DFT (PBEsol) run on MnFe₅ (space group P3̄m1), under biaxial strain of +1.5% in the (0001) plane, other dimensions fixed (remark: doubtful) finished: strain energy Es = 8.178 meV atom⁻¹